First-principles data

substitutional I at the Ir site 3.5 Å below the Si-terminated IrSi(011) surface, c > a > b cell setting; BEEF-vdW on rescaled rev-vdW-DF2 geometries (remark: the same calculation in rev-vdW-DF2 missed its lab check on pure metals; a whole plane shifted sideways, so it may depend on the slab's size; metastable, as a structure with a displaced host atom lies lower); I_Ir defect formation energy with chemical potentials fixed by gas-phase HI minus ½ H2 for I and the elemental solid for Ir 4.77 eV
an adlayer of NO on Si-terminated Mo3Si(110), 1.35 nm² cell; rev-vdW-DF2 (remark: the surface itself rearranges); work function at an adsorbate density of 11.8 nm⁻² 5.88 eV; mean Bader charge per adsorbate at 11.8 per nm² -0.92 e; work function at an adsorbate density of 13.3 nm⁻² 6.09 eV; mean Bader charge per adsorbate at 13.3 per nm² -0.93 e; work function at an adsorbate density of 14.0 nm⁻² 6.20 eV; mean Bader charge per adsorbate at 14.0 per nm² -0.94 e
amorphous InGaZnO4 of low density (5.53 g/cm³), O atom (bonded to 1 Ga and 2 Zn at 1.83 to 2.00 Å), defect-free, quenched sample 7; LAK on r²SCAN geometries (remark: such values missed their lab check; a learned potential made the glass); ¹⁷O NMR quadrupolar coupling parameter C_Q -3.48 MHz
gas-phase DEA channel AlH2(OH2) + e⁻ → AlH2⁻ + H2O; PBE0-D3(BJ)//ωB97X-D3(BJ) (remark: not checked against measurements); 0 K thermochemical threshold energy -0.37 eV
CH3NH2(ads) on CoSi2(111) with Si termination; detailed balance with unit sticking on RPBE//rev-vdW-DF2 (remark: the same calculation in rev-vdW-DF2 missed its lab check on binding energies); log10 k_des (s⁻¹) at 200 °C 11.4; log10 k_des (s⁻¹) at 300 °C 12.2; log10 k_des (s⁻¹) at 400 °C 12.8
wurtzite AlN with Mg on 8.33% of the cation sites and Ti on 8.33% of the cation sites, (0001) film at -3% biaxial strain, one quasi-random Al40Mg4Ti4N48 cell, lowest unconstrained path found for polarization reversal in 48 formula units; HSE06 on r²SCAN+rVV10 geometries; calculated electronic band gap (at the transition state) 3.15 eV
Mn at the Σ11 (113) symmetric tilt boundary about [1-10] in fcc Rh, sitting substitutionally on Rh positions, solute excess counted as 2.78 solute atoms per nm²; r²SCAN + Landauer transport (remark: this method missed its lab check on pure metals' clean boundaries; what a magnetic solute adds depends strongly on the functional; may not be converged); solute contribution to the specific grain boundary resistance 0.091 fΩ m²; Sharvin-corrected specific resistance 0.285 fΩ m²; mean reflection coefficient for electrons 40.2 %; area-normalized Landauer conductance 1.412 ×10¹⁵ S/m²
clean (110) facet of W, reaction [C2H3O2]* + MoF6 → F* + [C2H3O2]MoF5* at a full inhibitor layer of acetic acid (bound by AcOH → C2H3O2* + ½ H2; 7.4 per nm²), less one molecule per cell,, surface cell area 1.48 nm², p = 10 Pa; transition-state theory on r²SCAN+rVV10 (remark: not checked against measurements; each molecule is taken to wait as the bound ion; from a constrained structure, not a true saddle; its electronic state is in doubt; the adsorbed precursor is ionized, so this holds only at about one per cell; with estimated vibrations); log10 of the prefactor of the reaction from the adsorbed state in s⁻¹ at 400 °C 12.0; log10[k(400 °C)/s⁻¹] for the adsorbed precursor state reacting -8.3
amorphous In-Ga-Zn-O (In:Ga:Zn = 3:1:2), O atom (bonded to 3 In; 3.31 Å from the defect) at interstitial H (charge -1; as a hydroxyl; nearest metals Ga at 2.5 Å, In at 2.8 Å, Zn at 2.8 Å, Zn at 3.2 Å and Ga at 3.3 Å); r²SCAN (remark: such values missed their lab check; a learned potential made the glass; it may ionize in a larger cell; metals trap two of the electrons, and in HSE06 such forms are almost never as stable as charge +1); ¹⁷O NMR quadrupolar coupling parameter C_Q 4.29 MHz; EFG asymmetry parameter η 0.35
the aqueous cleavage of the Si-O bond of SiF3-OGe(OH)3 (a cluster model of SiGe's oxide) by HF, 3 further explicit waters, etchant at 1 mol/L, associative path; LC-ωPBE-D3(BJ)/SMD//B3LYP-D4 (remark: this method missed its lab check; in ωB97M-V/SMD it lies below a neighboring minimum, so is no barrier from that side); relative Gibbs energy of TS4 (hydrogen transfer, 25 °C, separated reactants taken as zero) 9.9 kJ mol⁻¹
gas-phase reaction BiMe2(NEt2) → BiMe2 + NEt2; a collision-limit estimate on PBE0-D3(BJ) (remark: not checked against measurements); maximum possible log10 k∞ at 200 °C, k∞ in s⁻¹ 1.6; maximum possible log10 k∞ at 300 °C, k∞ in s⁻¹ 4.7; maximum possible log10 k∞ at 400 °C, k∞ in s⁻¹ 6.8
amorphous GaZnO_x (Ga/Zn = 1/2), O atom (bonded to 2 Ga and 1 Zn; 2.76 Å from the defect) at interstitial H (charge -1; as a hydroxyl; nearest metals Zn at 2.4 Å, Ga at 2.5 Å, Zn at 2.5 Å, Zn at 2.5 Å and Ga at 3.0 Å); HSE06 on r²SCAN geometries (remark: such values missed their lab check; a learned potential made the glass; metals trap two of the electrons, and in HSE06 such forms are almost never as stable as charge +1); ¹⁷O NMR quadrupolar coupling parameter C_Q 5.20 MHz
gallium nitride, F atom occupying a N lattice site paired with a F atom occupying a N lattice site (F_N–F_N), in the q = +2 charge state; r²SCAN (remark: such values missed their lab check, which had only other elements); initial-state shift in Ga 2p core-electron binding energy (ΔCEBE) from its perfect-crystal value, for a single atom 1.7 Å from the defect center 1.26 eV; initial-state Ga 2p BE shift vs. pristine bulk (one atom at 2.5 Å from the defect center, lower-valued of 2 distinct environments there) 1.39 eV; initial-state Ga 2p core-level shift (CLS, binding-energy scale) from pristine bulk for one atom in the shell 2.5 Å from the defect center, higher in value of the shell's 2 site classes 1.49 eV; Ga 2p binding-energy shift from the defect-free crystal in the initial-state approximation (average of 2 atoms 2.7 Å from the defect center) 1.45 eV; initial-state shift in Ga 2p core-electron binding energy (ΔCEBE) from its perfect-crystal value, for a single atom 3.2 Å from the defect center 0.76 eV; initial-state shift in Ga 2p core-electron binding energy (ΔCEBE) from its perfect-crystal value, for a single atom 3.3 Å from the defect center 0.57 eV
t-ZrO2:Al (P42/nmc) with 6.25% Al on the cation sublattice and 1.56% charge-compensating V_O on the O sublattice, epitaxially strained to the (111) plane of the polar phase at +2% biaxial strain, in its own lowest-energy orientation, single Zr30Al2O63 SQS; DFT-LDA (remark: not checked against measurements; the tetragonal cell is distorted, and is tetragonal only on average); minimum pseudocubic lattice parameter 5.050 Å; intermediate-length cell edge in the pseudocubic setting 5.051 Å; largest pseudocubic lattice parameter 5.161 Å
titanium trialuminide (I4/mmm, tetragonal), Cu atom occupying a Ti lattice site (Cu_Ti), D0_22 structure; LAK + defect scattering theory (remark: not checked against measurements); direction-averaged residual resistivity per atomic percent in the dilute limit 43.6 μΩ cm per at.%
β-silicon nitride (P6_3/m, hexagonal), C atom occupying a Si lattice site (C_Si), charge -3, spin 1/2, about C1 symmetry, nucleus: Si with 4 N at 1.73 to 1.77 Å, 3.03 Å from the atom with the most spin; r²SCAN on HSE06 geometries (remark: this charge is never the stable one); spin density integrated over the atom's Voronoi cell 0.025 electrons
polar orthorhombic (Pca21) HfO2 with Y on 3.12% of the cation sites and F on 1.56% of the anion sites, stress-free, one quasi-random Hf31YO63F cell; DFT-LDA (remark: not checked against measurements); a-axis lattice parameter 5.190 Å; cell length b 4.987 Å; unit-cell dimension along the c axis 5.010 Å
(101)-oriented alpha-cristobalite SiO2 with 4.9 Q3 Si-OH surface sites per nm², band of the O-H stretch of weakly hydrogen-bonded OH bonded to Si (the higher in wavenumber of 2 such; 4 modes per cell) at the reacting site after the step O-H* + MoOCl4 → O-MoOCl3* + HCl, 1.6 nm² per periodic cell; GGA-PBEsol (remark: such values missed their lab check in r2SCAN+rVV10; the product may have lower forms); harmonic vibrational frequency (intensity-weighted average) 3593 cm-1
aqueous-phase reaction between HF and As(OH)2(OAs(OH)2) producing AsF(OH)2 and As(OH)3, 1 molar in pure water, molecules treated as undissociated, explicit solvent omitted; PBE0-D3(BJ)/SMD//B3LYP-D4 (remark: checked against only a few measurements; the continuum hydrates HF too weakly); Gibbs free energy change for the reaction at 25 °C -36.3 kJ mol⁻¹
W(CO)2(NO)(g) dissociating to W(CO)(NO)(g) and CO(g); CCSD(T)//ωB97X-D3(BJ) (remark: not checked against measurements; some of this molecule's thresholds have a large triples correction; spin-contaminated); dissociation energy at 0 K 1.83 eV
V,N-codoped polar orthorhombic ZrO2 (Pca2₁) with V on 12.5% of cation sites and N on 6.25% of anion sites, unstressed, one Zr28V4O60N4 special quasi-random structure, single-domain, long axis labelled 1, positive 3 along the polarization relative to the fluorite parent phase; GGA-PBEsol (remark: not checked against measurements; a more distorted form of the stress-free polar phase is lower); elastic constant C11 268 GPa; elastic constant C22 349 GPa; elastic constant C33 345 GPa; elastic constant C23 131 GPa; elastic constant C13 91 GPa; elastic constant C12 116 GPa
S-doped (10-11)[1-210] symmetric tilt GB in hcp Ru, most stable interstitial site, solute coverage of 1 atom per 0.66 nm²; r²SCAN (remark: this method missed its lab check); E_seg relative to a substitutional site in bulk Ru (negative if bound) 0.03 eV
alpha-germanium telluride, B interstitial (B_i); r²SCAN+rVV10 (remark: the spin is unsure; a lower state may be missing); number of unpaired electrons (q = +3) 0.0; number of unpaired electrons (q = +1) 0.0; number of unpaired electrons (q = 0) 1; number of unpaired electrons (q = -2) 1; number of unpaired electrons (q = -3) 0.0
gas-phase reaction ZrPh(OMe)3 → Zr(OMe)3 + Ph; a collision-limit estimate on ωB97M(2)//PBE0-D3(BJ) (remark: not checked against measurements); maximum possible log10 k∞ at 200 °C, k∞ in s⁻¹ -18.5; maximum possible log10 k∞ at 300 °C, k∞ in s⁻¹ -11.8; maximum possible log10 k∞ at 400 °C, k∞ in s⁻¹ -7.1
Cu native-oxide surrogate, Cu2O(100) with 5.6 bridging OH per square nanometer, reaction Ru(tmm)(CO)3 → C7H5O3Ru* + H* (by C-H scission; Ru(tmm)(CO)3 = tricarbonyl(trimethylenemethane)ruthenium), surface cell area 1.43 nm², p = 10 Pa; transition-state theory on HSE06-D3(BJ)//r²SCAN+rVV10 (remark: r2SCAN+rVV10 missed its lab check on sticking probabilities; a by-product's leaving isn't counted; a lower path may exist; the product can fall back, so it assumes a further step that takes 1 s; with estimated vibrations); log10(net TOF / s⁻¹) at 150 °C, without competing reactions -10.8; log10(net TOF / s⁻¹) at 250 °C, without competing reactions -11.0; log10(net TOF / s⁻¹) at 350 °C, without competing reactions -11.5; log10(net TOF / s⁻¹) at 450 °C, without competing reactions -11.8
pristine (0001) face of the α polymorph of Al2O3, ordered monolayer of the phosphonic acid C2H7O3P (R-PO(OH)2 → RPO3H* + H*, R = ethyl, H* on a surface anion), 3.41 molecules per square nanometre, with 2 in the computational cell; r²SCAN+rVV10 on rev-vdW-DF2 geometries (remark: not checked against measurements; protons moved, so the layer isn't quite the equation's product; includes a rearrangement of the surface); grafting energy per molecule from the vapour onto the ungrafted surface (favourable when negative) -3.98 eV
amorphous InGaO_x (In/Ga = 1/1), O atom (bonded to 3 In and 1 Ga; 3.89 Å from the defect) at an O vacancy holding one H (charge +1; as H on metal; the missing O was bonded to 1 In and 3 Ga; nearest metals Ga at 1.8 Å, In at 2.0 Å, Ga at 2.5 Å, Ga at 2.7 Å and Ga at 3.0 Å); HSE06 on r²SCAN geometries (remark: such values missed their lab check; a learned potential made the glass); ¹⁷O NMR quadrupolar coupling parameter C_Q 3.23 MHz
a-HfO2 with a surface OH coverage of 6.7 per nm², MoO2Cl2 adsorbed on a full inhibitor layer of aniline (bound by aniline + OH* → C6H6N* + H2O; 4.2 per nm²), in-plane cell area 1.19 nm²; optB88-vdW//r²SCAN+rVV10 (remark: not checked against measurements; one patch of a glass that a learned potential made); molecular adsorption energy, E(surface + molecule) − E(surface) − E(molecule) -0.58 eV
bond-breaking step that turns adsorbed CH2CCHCC into adsorbed CHCCHCC plus hydrogen adatom on Al/Ni-terminated NiAl(110); optB88-vdW//rev-vdW-DF2 (remark: the same calculation in rev-vdW-DF2 missed its lab check); activation barrier relative to the adsorbed reactant 1.24 eV
layered hexagonal (held flat) Al0.83Sc0.17N with Gd on 12.5% of the cation sites, stress-free, one quasi-random Al34Sc8Gd6N48 cell; r²SCAN+rVV10; cell volume divided by the number of cation sites 22.64 Å3; lattice parameter ratio c/a 1.269
decomposition of adsorbed C5H5 to adsorbed cyclo[CCHCHCHCH] and adsorbed H over Hf/N-terminated HfN(100); harmonic transition-state theory on RPBE//rev-vdW-DF2 (remark: the program warned about an electronic state); log10(kf/s⁻¹) at 200 °C -3.2; log10(kf/s⁻¹) at 300 °C -0.5; log10(kf/s⁻¹) at 400 °C 1.3; log10 of the reverse rate constant in s⁻¹ at 300 °C, per site at unit coverages 1.2
bare Cu(110), etch step HF(g) → F (on 2 Cu) + H (on 3 Cu) (HF breaking its H-F bond), 1.08 nm² cell; r²SCAN+rVV10; qTS(F) of the reacting atom (Bader) -0.71 e; qTS(H) of the reacting atom (Bader) 0.21 e